| Compound | Symmetry | Case | Functional | Remark | ΔE_f [eV] |
|---|---|---|---|---|---|
| Ca2Zn2Bi3 | P-1 | neutral Ca-on-Zn antisite defect (site 2 of 2), pure-element reservoirs, 28-atom supercell | r²SCAN | - | -0.88 |
| HfTiCr4 | F-43m | neutral Cr-on-Hf antisite, 24-atom cell, from the pure elements | HSE | doubtful: it includes the strain energy of another functional's geometry | 2.62 |
| Hf3Co2Ni4Si6 | C2/m | neutral Si-on-Co antisite, 45-atom cell, from the pure elements | r²SCAN | - | 1.64 |
| Li3LaAt6 | C2 | neutral Li-site vacancy (site 2 of 3), pure-element reservoirs, 30-atom supercell | optPBE-vdW | doubtful: it includes the strain energy of another functional's geometry | 2.89 |
| Ca4Ti4O11 | Pm | neutral interstitial Li, pure-element reservoirs, 38-atom supercell | SOGGA11 | doubtful: it includes the strain energy of another functional's geometry | 1.03 |
| Ni2CuAl4 | R3m | neutral Ni vacancy (next to 6 Al and 6 Ni), 28-atom cell, from the pure elements | GGA-PBEsol | - | 1.64 |
| D03 triiron aluminide | - | neutral interstitial H, Al-rich limit, 32-atom supercell | BEEF-vdW | doubtful: it includes the strain energy of another functional's geometry | 0.59 |
| PtNi4CuAl6 | P4mm | neutral Ni vacancy (site 3 of 4), 24-atom cell, from the pure elements | r²SCAN | - | 1.05 |
| Ru3Rh2CoAl6 | Immm | neutral Rh vacancy, 24-atom cell, from the pure elements | BLYP | doubtful: it includes the strain energy of another functional's geometry | 2.01 |
| MgCd4HgS6 | Cm | neutral S-site vacancy (site 6 of 6), pure-element reservoirs, 36-atom supercell | r²SCAN | - | 3.04 |
| SrRuZnP | P4/nmm | neutral Zn-site vacancy, pure-element reservoirs, 32-atom supercell | r2SCAN+rVV10 | doubtful | 0.39 |
| Co7Cu | Fm-3m | neutral Cu-site vacancy, Cu-rich limit, 32-atom supercell | r2SCAN+rVV10 | - | 1.33 |